First-principles data

| Compound | Space group | Case | Functional | Remark | Result |
|---|---|---|---|---|---|
| indium monotelluride | Fm-3m, No. 225 | substitutional Si on the In site, sublattice concentration 1/16 | PBEsol | - | N(E) within ~0.4 eV of E$_{F}$ 0.416 states/eV per atom |
| ZrCuAl(10-10) surface | P-62m, No. 189 | 17.0 Å thick film | r²SCAN+D3(BJ)-ATM | - | E$_{surf}$ 2.4 J/m² |
| Ir$_{2}$NiO$_{6}$(001) surface | P4$_{2}$/mnm, No. 136 | 13.9 Å thick film | HSE06 | - | magnetic moment per atom 0.4 μB per atom |
| CoPdGe$_{2}$Si$_{2}$ | R3m, No. 160 | - | r²SCAN | - | N(E) within ~0.2 eV of E$_{F}$ 0.216 states/eV per atom |
| scheelite-type strontium molybdate | I4$_{1}$/a, No. 88 | substitutional Co on the Mo site, Co doping level: 25% | B1WC | doubtful: the run may have ended in a false, metastable or unconverged electronic or spin state | calculated largest gap near E$_{F}$ 1.920 eV; calculated E$_{gap}$ (HOMO-LUMO) 1.920 eV; net magnetic moment of the simulation cell (spin only) 2.998 Bohr magnetons; maximum atom-resolved spin moment 1.621 Bohr magnetons |
| Cs$_{2}$SrMnBr$_{6}$ | P-3m1, No. 164 | - | HSE06 | - | a 7.940 Å; cell parameter along the c axis 7.345 Å; mass density 3.676 g/cm^3; nearest-neighbor distance averaged over all atoms 2.959 Å; minimum nearest-neighbour distance 2.726 Å |
| Pt$_{7}$Cu | Fm-3m, No. 225 | - | HSE06 | - | N(E) within ~0.4 eV of E$_{F}$ 0.841 states/eV per atom |
| LiCuAl$_{2}$Se$_{4}$ | I-42m, No. 121 | neutral Cu vacancy defect, 32-atom cell, μ$_{i}$ = μ$_{i}$(pure element) | PET-OMat-S (machine-learned potential) | - | formation energy 0.4 eV |
| cobalt(II) fluorosulfate | P-3, No. 147 | 2D slab, number of layers: 1 | rVV10 | doubtful | hole effective mass (harmonic mean over directions) 6.723 m₀ |
| In$_{6}$P$_{4}$AsSb | C2, No. 5 | neutral P vacancy defect (site 1 of 4), 36-atom cell, μ$_{i}$ = μ$_{i}$(pure element) | SCAN+rVV10 | doubtful: it includes the strain energy of another functional's geometry | formation energy 2.6 eV |
| Sr$_{2}$Pt$_{2}$InSn$_{3}$(010) surface | Cm, No. 8 | 6.6 Å thick film | PBEsol | - | E$_{surf}$ 1.0 J/m² |
| NiGe2 | Fm-3m | - | PBEsol | - | min. optical phonon freq. at Γ (imag. as negative) 185.2 cm-1 |